First-principles data

Co2Pd6Ni (Fmmm, no. 69); DFT-PBEsol; net magnetization: 0.8 μB/atom
Sn2GeSiO8 (C2, no. 5); DFT (r2SCAN) (remark: doubtful); directional harmonic mean hole mass ⟨1/mh*⟩⁻¹: 5.907 m₀
Hf6FeNi (C2/m, no. 12), neutral vacancy on the Fe sublattice (VFe), 32-atom supercell; DFT-PBEsol; density of states N(E) averaged over approximately EF ± 0.4 eV: 1.060 states/eV per atom
BaAgSn (P4/nmm, no. 129); SevenNet-l3i5 (machine-learned potential); C44: 8.86 GPa; Poisson's ratio (Voigt–Reuss–Hill average): 0.338; longitudinal wave speed cL in a polycrystal: 2.647 km s⁻¹; transverse sound velocity vt of the polycrystalline aggregate: 1.309 km s⁻¹; θD from elastic constants: 137.2 K
IrRhIn2(110) slab (Fm-3m, no. 225), slab thickness = 11.3 Å; PBEsol+DMFT; calculated energy gap: 0.0 eV
ZrS2 (R-3m); r²SCAN+D3(BJ)-ATM; directional harmonic mean hole mass ⟨1/mh*⟩⁻¹: 0.808 m₀
IrIn5 (I4/mcm, no. 140), neutral vacancy on the Ir sublattice (VIr), 24-atom host supercell, Ir-rich regime; MACE-MPA-0 (machine-learned potential); defect formation enthalpy ΔHf: 1.1 eV
RuIrO4 (Cmmm, no. 65), neutral vacancy on the O sublattice (VO) (next to 2 Ir and 1 Ru), 24-atom supercell, referenced to the pure elements; DFT-PBEsol; defect formation enthalpy ΔHf: 3.7 eV
Mg2ZrIr3 (Cmmm); hybrid DFT (HSE06); calculated energy gap: 0.0 eV
CdHgSe2 (I-42d, no. 122), neutral vacancy on the Cd sublattice (VCd), 32-atom supercell, referenced to the pure elements; hybrid DFT (HSE06) (remark: doubtful: it includes the strain energy of another functional's geometry); defect formation enthalpy ΔHf: 4.0 eV
Pd3Ag4 (Immm), (100) surface, 7.0 Å film; HSEsol; vacuum work function: 4.5 eV
Pt2Si (P31m), Nb substituting for Pt (4-fold site), 1 in 18; DFT (r2SCAN); density of states N(E) averaged over approximately EF ± 0.4 eV: 0.295 states/eV per atom
Sc4ZrRh5 (P4/mmm), (101) surface, 12.4 Å film; r²SCAN+SOC; density of states N(E) averaged over approximately EF ± 0.2 eV: 0.632 states/eV per atom
Ba2Ag3GaAl4 (P-4m2, no. 115); SevenNet-0 (machine-learned potential); E_form: -0.3 eV atom⁻¹
LaY2Ag6Al6 (Fmmm, no. 69); PET-OMat-S (machine-learned potential); modulus of rigidity (Hill average): 15.85 GPa; E_Hill: 44.59 GPa; largest normal-mode wavenumber at the simulation cell's Brillouin-zone center: 276.8 cm^-1; formation energy referenced to the I4/mmm phases of YAg2Al2 and LaAg2Al2: 2.229 meV/atom; Poisson's ratio (Voigt–Reuss–Hill average): 0.407; longitudinal wave speed cL in a polycrystal: 4.102 km s⁻¹
Mo2Mn2VCo (C2/m); DFT-PBEsol; longitudinal wave speed cL in a polycrystal: 6.944 km s⁻¹; transverse sound velocity vt of the polycrystalline aggregate: 3.639 km s⁻¹; θD from elastic constants: 525.2 K
LiYCu2P2, thin film exposing the (10-10) face, about 14 Å thick, with silver in place of the outermost copper; DFT-PBEsol; vacuum work function: 4.5 eV
Ag2WSe4, Ta at the W position (TaW) in a sheet, 1 of 4 replaced; DFT (r2SCAN); vacuum work function: 5.7 eV
Sc5CoNi4 (P4/mmm), (110) surface, 6.6 Å film; DFT-PBEsol; surface energy: 1.6 J/m²
Y3Ir2AgIn3(10-10) slab (P-62m, no. 189), slab thickness = 6.6 Å; PET-OMat-S (machine-learned potential); surface energy: 1.1 J/m²
AlBN2(100) slab (P-4m2, no. 115), slab thickness = 7.0 Å; hybrid DFT (HSE06); surface energy: 2.1 J/m²
LuLaO2 (R-3m); DFT (r2SCAN); a: 3.396 Å; lattice parameter c: 18.08 Å
K2VBr6 (C2/m); hybrid DFT (HSE06); a: 12.57 Å; b-axis lattice constant: 7.558 Å; lattice parameter c: 7.666 Å; ρ: 3.490 g/cm3; average nearest-neighbor distance: 2.683 Å; conventional-cell β: 127.3 °
Mg2PtPd (Cmmm), neutral Pd-on-Pt antisite, 32-atom cell; r²SCAN+SOC; density of states N(E) averaged over approximately EF ± 0.4 eV: 0.238 states/eV per atom